DFT results

According to r2SCAN+rVV10, C₁₂H₁₀Cl₂HgN₂O₄ (No. 2) has a conduction-band density-of-states effective mass of 5.0 m0, a CB effective density of states at room temperature of 2.8e+20 cm^-3, an energy separation to the next conduction band of 0.10 eV, a hole eff. mass of 2.1 m0, a valence-band density-of-states effective mass of 5.7 m0 and an effective density of states at the valence band edge at room temperature of 3.4e+20 cm^-3. According to r2SCAN+rVV10, Ge₂Se₃S (No. 8) has an average Bader volume of Ge of 14.7 Å³, an average Bader volume of Se of 35.9 Å³ and an average Bader volume of S of 32.8 Å³. According to r2SCAN, Sr2PtGa10 (I4/mmm) has an average Sr Bader charge of 1.37 e, an average Pt Bader charge of -1.38 e and an average Ga Bader charge of -0.13 e. At the r2SCAN level, Nb2PdS5 (C2/m) shows an average Bader volume of Pd of 17.3 Å³, an average Bader volume of Nb of 12.3 Å³ and an average Bader volume of S of 22.4 Å³. At the r2SCAN level, YNb6Sn6 (Immm) shows a resistivity × MFP, worst axis of 45.3 ×10⁻¹⁶ Ω m². According to r2SCAN, HfPdCuIn (No. 216) has a minimum Hf–Cu interatomic distance of 2.80 Å, a minimum Hf–Pd interatomic distance of 2.80 Å and a minimum Pd–In interatomic distance of 2.80 Å. At the r2SCAN level, TaPtGe (Pnma) shows an average Ta Bader charge of 1.25 e, an average Pt Bader charge of -1.14 e and an average Ge Bader charge of -0.12 e. According to r2SCAN, Fr₂RaNb₂O₇ (No. 12) has an average Bader volume of Fr of 36.4 Å³, an average Bader volume of Ra of 23.5 Å³, an average Bader volume of Nb of 9.4 Å³ and an average Bader volume of O of 14.0 Å³. At the r2SCAN level, Y5Ru2Sn (I4/mcm) (remark: metallic, and in good metals electrons carry most of the heat) shows a bulk-to-shear modulus ratio of 2.72, a speed of longitudinal sound waves of 3.91 km s⁻¹, a speed of sound (transverse waves) of 1.94 km s⁻¹, an average elastic wave velocity v_m of 2.18 km s⁻¹, a Debye temperature θ_D of 221 K and a lower limit of lattice thermal conductivity of 0.50 W/m·K. According to r2SCAN+rVV10 shifted to the HSE06 gap, Rb2NpI4Cl2 (C2/m) has a zero-frequency electronic refractive index of 1.94, an ε_inf of 3.78, an index of refraction at 589 nm of 2.05, a Δn (long-wavelength limit) of 0.128, a Δn(589 nm) of 0.194 and a threshold energy for direct absorption of 1 per micrometer of 2.53 eV. According to r2SCAN+U, CsMn(HSO₄)(SO₄)·2H₂O (No. 1) has a minimum H–O interatomic distance of 0.97 Å, a minimum S–O interatomic distance of 1.45 Å, a minimum Mn–O interatomic distance of 2.12 Å and a minimum Cs–O interatomic distance of 3.08 Å. According to r2SCAN, ScAuSi (Pnma) has a ratio of absorption cross-section to particle volume for a small sphere suspended in water at wavelengths of 400 to 700 nm of 12 μm²/μm³ and a ratio of absorption cross-section to particle volume for a small sphere suspended in water at wavelengths of 700 to 1350 nm of 3.4 μm²/μm³. According to r2SCAN+rVV10 shifted to the HSE06 gap, KErSnBr₆ (No. 149) has a zero-frequency electronic refractive index of 1.93, an ε_inf of 3.72, an index of refraction at 589 nm of 2.00, a Δn (long-wavelength limit) of 0.063, a Δn(589 nm) of 0.078 and a constringence of 17. According to r2SCAN, BaRh₃Si₂ (No. 74) has a resistivity × MFP, worst axis of 44.6 ×10⁻¹⁶ Ω m². According to r2SCAN, Ba2Mg4AuGe3 (P-4m2) has an occupation n_5p per Ba atom of 6.0, an occupied Ba 5p band centre relative to E_F of -13.73 eV, an occupation n_5d per Au atom of 9.8, an occupied Au 5d band centre relative to E_F of -4.93 eV, an occupation n_4s per Ge atom of 1.7 and an occupied Ge 4s band centre relative to E_F of -8.05 eV. At the r2SCAN level, Y₆AgZn₅ (No. 65) shows a 450 nm reflectance of 46 %, a 550 nm reflectance of 47 %, a 633 nm reflectance of 49 % and a 650 nm reflectance of 49 %. According to r2SCAN, KNa₇Pb₂O₇ (No. 14) has an average K Bader charge of 0.82 e, an average Na Bader charge of 0.85 e, an average Pb Bader charge of 1.36 e and an average O Bader charge of -1.36 e. At the r2SCAN level, Zr₅Mn₄Fe (No. 123) shows a wavelength of the dip in reflectivity of 490 nm and a reflectivity at the dip of 43 %. According to r2SCAN+rVV10, Tl₂Ag₂TiS₄ (No. 132) has an average Bader volume of Tl of 30.8 Å³, an average Bader volume of Ag of 20.8 Å³, an average Bader volume of Ti of 9.5 Å³ and an average Bader volume of S of 27.4 Å³. At the HSE06 level, Ni₃O₄ (No. 12) shows a magnitude of the largest Ni magnetic moment within atomic spheres of 1.69 μB. At the r2SCAN level, VWCrMn (No. 216) shows a ΔE_f of 0.02 eV/atom. According to r2SCAN, Ta₄Nb₃Ni₆ (No. 166) has a Re(ε) at 633 nm of -4.3 and an imaginary part of the dielectric constant at a wavelength of 633 nm of 24. According to r2SCAN, LaHfFe₁₀ (No. 47) has a resistivity × MFP, worst axis of 29.4 ×10⁻¹⁶ Ω m² and a degree of transport spin polarisation of 41 %. According to r2SCAN+rVV10, KCaSbCl6 (P312) has a m* of holes parallel to the (001) plane of 8.6 m0 and a hole effective mass along the c axis of 3.7 m0.